Simulation summary

Compound, Case, Theory, Remark, Result
clean (110) surface of tungsten, "reaction Hf(NMe2)4 → C8H23HfN4* + H* (by C-H scission; Hf(NMe2)4 = tetrakis(dimethylamido)hafnium) at a full inhibitor layer of aniline (bound by aniline → C6H6N* + ½ H2; 2.7 per nm²), less one molecule per cell,, 1.48 nm² surface unit cell, gas-phase pressure of 10 Pa", transition-state theory on r²SCAN+rVV10, not checked against measurements; with estimated vibrations, "log10 A (s⁻¹), reaction from the adsorbed state, 250 °C 8.5; log10 of the first-order rate constant for reaction of the adsorbed species, in s⁻¹, at 250 °C 3.9"
clean (0001) surface of ruthenium, "reaction [C11H26NSi]* + Hf(NMe2)4 → NMe2* + [C11H26NSi]Hf(NMe2)3* (Hf(NMe2)4 = tetrakis(dimethylamido)hafnium) at a full inhibitor layer of (dimethylamino)dimethyl(octyl)silane (bound by SiMe2(nOct)(NMe2) → SiC12H28N* + ½ H2; 1.9 per nm²), less one molecule per cell,, 1.57 nm² surface unit cell, gas-phase pressure of 10 Pa", transition-state theory on r²SCAN+rVV10, "not checked against measurements; from a constrained structure, not a true saddle; the reference layer relaxed to a lower form; with estimated vibrations", "log10 A (s⁻¹), reaction from the adsorbed state, 250 °C 8.6; log10 of the first-order rate constant for reaction of the adsorbed species, in s⁻¹, at 250 °C -15.6"
a-Si3N4 surface bearing 4.3 NH2 groups and 4.3 NH groups per nm², "reaction N-[C6H12BO2]* + Ru(EtCp)2 → N-Ru(EtCp)* + [C6H12BO2]EtCp (Ru(EtCp)2 = bis(ethylcyclopentadienyl)ruthenium) at a full inhibitor layer of pinacolborane (bound by HBpin + H* → BC6H12O2* + H2; 1.7 per nm²), 1.16 nm² surface unit cell, gas-phase pressure of 10 Pa", transition-state theory on r²SCAN+rVV10, "not checked against measurements; from a constrained structure, not a true saddle; its edge-sharing tetrahedra may be unusually reactive; one patch of a glass that a learned potential made; the slab has a lower form; with estimated vibrations", "log10 A (s⁻¹), reaction from the adsorbed state, 250 °C 12.9; log10 of the first-order rate constant for reaction of the adsorbed species, in s⁻¹, at 250 °C -46.3"
bare Mo(110), "reaction Ta(NtBu)(NMe2)3 → Ta(NtBu)(NMe2)2* + NMe2* (Ta(NtBu)(NMe2)3 = (tert-butylimido)tris(dimethylamido)tantalum) at a full inhibitor layer of aniline (bound by aniline → C6H6N* + ½ H2; 2.6 per nm²), 1.54 nm² cell, gas at 10 Pa", transition-state theory on r²SCAN+rVV10, "not checked against measurements; from a constrained structure, not a true saddle; with estimated vibrations", "log10 A (s⁻¹), reaction from the adsorbed state, 250 °C 9.7; log10 of the first-order rate constant for reaction of the adsorbed species, in s⁻¹, at 250 °C -25.1"
bare Cu(111), "reaction [C4H10Si]H* + Ru(EtCp)2 → [C4H10Si]Ru(EtCp)* + EtCpH (Ru(EtCp)2 = bis(ethylcyclopentadienyl)ruthenium) at a full inhibitor layer of butylsilane (bound by SiH3(nBu) → SiC4H11* + ½ H2; 6.1 per nm²), less one molecule per cell,, 1.48 nm² cell, gas at 10 Pa", transition-state theory on r²SCAN+rVV10, "not checked against measurements; from a constrained structure, not a true saddle; its electronic state is in doubt; with estimated vibrations", "log10 A (s⁻¹), reaction from the adsorbed state, 250 °C 13.9; log10 of the first-order rate constant for reaction of the adsorbed species, in s⁻¹, at 250 °C -44.0"
"silicon (100) surface, 2×1 dimer reconstruction, with one chlorine atom on each dimer atom", "reaction Hf(MeCp)2Me(OMe) → HfC13H17O(Cl)* + CH3* (in which the surface's Si-Cl bond parts, with what it took from the surface in brackets; Hf(MeCp)2Me(OMe) = methoxo(methyl)bis(methylcyclopentadienyl)hafnium), 1.18 nm² surface unit cell, gas-phase pressure of 10 Pa", transition-state theory on r²SCAN+rVV10, this method missed its lab check on sticking probabilities; with estimated vibrations, "log10 A (s⁻¹), reaction from the adsorbed state, 250 °C 11.8; log10 of the first-order rate constant for reaction of the adsorbed species, in s⁻¹, at 250 °C -5.4"
OH-terminated amorphous SiO2 (4.1 OH nm⁻²), "reaction O-H* + HfCl4 → O-HfCl3* + HCl at a full inhibitor layer of benzoic acid (bound by PhCOOH + OH* → C7H5O2* + H2O; 3.4 per nm²), 1.45 nm² surface unit cell, gas-phase pressure of 10 Pa", transition-state theory on r²SCAN+rVV10, not checked against measurements; one patch of a glass that a learned potential made; the slab has a lower form; with estimated vibrations, "log10 A (s⁻¹), reaction from the adsorbed state, 250 °C 13.1; log10 of the first-order rate constant for reaction of the adsorbed species, in s⁻¹, at 250 °C -5.4"
"wz-CoO(0001) with 5.7 bridging OH nm⁻², as a model of the native oxide on cobalt", "reaction [C2H5O]* + Ru(tmm)(CO)3 → [C2H5O]Ru(tmm)(CO)2* + CO (Ru(tmm)(CO)3 = tricarbonyl(trimethylenemethane)ruthenium) at a full inhibitor layer of ethanol (bound by EtOH + OH* → C2H5O* + H2O; 5.7 per nm²), less one molecule per cell,, 1.40 nm² surface unit cell, gas-phase pressure of 10 Pa", transition-state theory on r²SCAN+rVV10, "not checked against measurements; from a constrained structure, not a true saddle; other bonds change too; with estimated vibrations", "log10 A (s⁻¹), reaction from the adsorbed state, 250 °C 13.0; log10 of the first-order rate constant for reaction of the adsorbed species, in s⁻¹, at 250 °C -16.0"
pristine TiN(100), "reaction NiCp2 → Ni(C5H5)* + C5H5* (NiCp2 = bis(cyclopentadienyl)nickel) at a full inhibitor layer of butanethiol (bound by BuSH → C4H9S* + ½ H2; 5.6 per nm²), less one molecule per cell,, 1.78 nm² surface unit cell, gas-phase pressure of 10 Pa", transition-state theory on r²SCAN+rVV10, "not checked against measurements; from a constrained structure, not a true saddle; the inhibitors move aside, over an unknown barrier; the reference layer relaxed to a lower form; with estimated vibrations", "log10 A (s⁻¹), reaction from the adsorbed state, 250 °C 12.9; log10 of the first-order rate constant for reaction of the adsorbed species, in s⁻¹, at 250 °C -28.9"
clean (0001) surface of cobalt, "reaction [C4H7O]* + Hf(NMe2)4 → NMe2* + [C4H7O]Hf(NMe2)3* (Hf(NMe2)4 = tetrakis(dimethylamido)hafnium) at a full inhibitor layer of butanal (bound by butanal → C4H7O* + ½ H2; 6.1 per nm²), less one molecule per cell,, 1.47 nm² surface unit cell, gas-phase pressure of 10 Pa", transition-state theory on r²SCAN+rVV10, "not checked against measurements; from a constrained structure, not a true saddle; the reference layer relaxed to a lower form; with estimated vibrations", "log10 A (s⁻¹), reaction from the adsorbed state, 250 °C 9.9; log10 of the first-order rate constant for reaction of the adsorbed species, in s⁻¹, at 250 °C -27.2"
aminated m-HfO2(001) with 3.8 bridging NH2/nm² and 3.8 bridging OH/nm², "reaction N-H* + HfCl4 → N-HfCl3* + HCl at a full inhibitor layer of aniline (bound by aniline + NH2* → C6H6N* + NH3; 3.8 per nm²), less one molecule per cell,, 1.06 nm² surface unit cell, gas-phase pressure of 10 Pa", transition-state theory on r²SCAN+rVV10, not checked against measurements; the slab has a lower form; with estimated vibrations, "log10 A (s⁻¹), reaction from the adsorbed state, 250 °C 13.1; log10 of the first-order rate constant for reaction of the adsorbed species, in s⁻¹, at 250 °C 0.0"
clean (111) surface of platinum, "reaction Hf(OiPr)4 → Hf(OiPr)3* + OiPr* (Hf(OiPr)4 = tetraisopropoxohafnium), 1.67 nm² surface unit cell, gas-phase pressure of 10 Pa", transition-state theory on r²SCAN+rVV10, this method missed its lab check on sticking probabilities; its electronic state is in doubt; the saddle may be that of another motion; with estimated vibrations, "log10 A (s⁻¹), reaction from the adsorbed state, 250 °C 14.0; log10 of the first-order rate constant for reaction of the adsorbed species, in s⁻¹, at 250 °C 6.5"
amorphous MoO3 with 4.1 × 10¹⁴ OH/cm² (model of Mo native oxide), "reaction [C2H3O2]* + Hf(NMe2)4 → NMe2* + [C2H3O2]Hf(NMe2)3* (Hf(NMe2)4 = tetrakis(dimethylamido)hafnium) at a full inhibitor layer of acetic acid (bound by AcOH + OH* → C2H3O2* + H2O; 4.1 per nm²), less one molecule per cell,, 1.46 nm² surface unit cell, gas-phase pressure of 10 Pa", transition-state theory on r²SCAN+rVV10, "not checked against measurements; from a constrained structure, not a true saddle; its electronic state is in doubt; one patch of a glass that a learned potential made; the reference layer relaxed to a lower form; with estimated vibrations", "log10 A (s⁻¹), reaction from the adsorbed state, 250 °C 13.1"